HSE06 on r2SCAN geometries gives Ce-substituted α-Ga2O3 (R-3c) ([Ce] = 2.6×10²¹ cm⁻³, 6.25% of Ga sites) (periodic dopants in the neutral charge state, lattice vectors of the r2SCAN-relaxed undoped host, spin-orbit effects omitted) (remark: not checked against measurements; the valence band edge is ill-defined) a calculated mean energy of the minority-spin impurity band in the gap (above the valence band edge) of 0.20 eV, a calculated bottom of the minority-spin impurity band in the gap (above the valence band edge) of 0.00 eV, a calculated top of the minority-spin impurity band in the gap (above the valence band edge) of 0.32 eV, a filling of the minority-spin impurity band in the gap of 100 %, a share on Ce of the minority-spin impurity band in the gap of 7 % and a share on Ce's neighbors of the minority-spin impurity band in the gap of 49 %.
LAK on r2SCAN geometries predicts that AlSb:Ge (F-43m, [Ge] = 1.1×10²¹ cm⁻³, 6.25% of the Al sublattice) (periodically arranged neutral impurities, cell dimensions from r2SCAN+rVV10 for the undoped crystal, no spin-orbit interaction) (remark: not checked against measurements) has a calculated mean energy of the minority-spin impurity band in the gap (above the valence band edge) of 1.51 eV, a calculated bottom of the minority-spin impurity band in the gap (above the valence band edge) of 1.07 eV, a calculated top of the minority-spin impurity band in the gap (above the valence band edge) of 1.64 eV, a filling of the minority-spin impurity band in the gap of 6 %, a share on Ge of the minority-spin impurity band in the gap of 20 % and a share on Ge's neighbors of the minority-spin impurity band in the gap of 47 %.
LAK on r2SCAN geometries gives GaSb (F-43m) with C replacing 3.12% of the Ga atoms (5.5×10²⁰ cm⁻³) (periodically arranged neutral impurities, cell dimensions from r2SCAN+rVV10 for the undoped crystal, no spin-orbit interaction) (remark: not checked against measurements) a calculated mean energy of the minority-spin impurity band in the gap (above the valence band edge) of 0.55 eV, a calculated bottom of the minority-spin impurity band in the gap (above the valence band edge) of 0.00 eV, a calculated top of the minority-spin impurity band in the gap (above the valence band edge) of 0.72 eV, a filling of the minority-spin impurity band in the gap of 41 %, a share on C of the minority-spin impurity band in the gap of 12 % and a share on C's neighbors of the minority-spin impurity band in the gap of 37 %.
LAK on r2SCAN geometries predicts that SiGe (F-43m) with Cd on 1.56% of the Si sites (3.7×10²⁰ cm⁻³) (ordered alloy, periodic array of neutral dopants, at the undoped r2SCAN lattice, no spin-orbit coupling) (remark: not checked against measurements; its carriers are neither clearly free nor bound; the valence band edge is ill-defined) has a calculated mean energy of the minority-spin impurity band in the gap (above the valence band edge) of 0.30 eV, a calculated bottom of the minority-spin impurity band in the gap (above the valence band edge) of 0.17 eV, a calculated top of the minority-spin impurity band in the gap (above the valence band edge) of 0.46 eV, a filling of the minority-spin impurity band in the gap of 9 %, a share on Cd of the minority-spin impurity band in the gap of 14 % and a share on Cd's neighbors of the minority-spin impurity band in the gap of 33 %.
HSE06 on r2SCAN geometries predicts that Re-doped β-Ga2O3 (C2/m, 8.33% of Ga sites substituted, 3.2×10²¹ cm⁻³) (uncharged dopants in a regular array, each next to 6 oxygen atoms, r2SCAN lattice as before doping, SOC ignored) (remark: not checked against measurements) has a calculated mean energy of the minority-spin impurity band in the gap (above the valence band edge) of 4.04 eV, a calculated bottom of the minority-spin impurity band in the gap (above the valence band edge) of 3.84 eV, a calculated top of the minority-spin impurity band in the gap (above the valence band edge) of 4.15 eV, a filling of the minority-spin impurity band in the gap of 100 %, a share on Re of the minority-spin impurity band in the gap of 83 % and a share on Re's neighbors of the minority-spin impurity band in the gap of 7 %.